Calculated properties

Task: estimate the PET-OMat-S (machine-learned potential) result for Al1 Ga2 In1 P4 [Aem2].
Answer: Ga3AlP4–In3AlP4 mixing energy (Pmm2 endmembers as reference) 6.254 meV/atom